PBE predicts that LiAg in P3m1 has a lattice constant a of 2.932 Å and a lattice constant c of 9.443 Å.
PBEsol gives Al substituting for Si (next to 2 Co and 2 Ni) in Co3NiSi8 in P-1 (1 in 24) a lattice constant a of 3.773 Å, a lattice constant b of 6.521 Å, a lattice constant c of 6.538 Å, a mean distance from the doped site to its 4 nearest neighbours of 2.372 Å and a change in volume per atom of 0.643 %.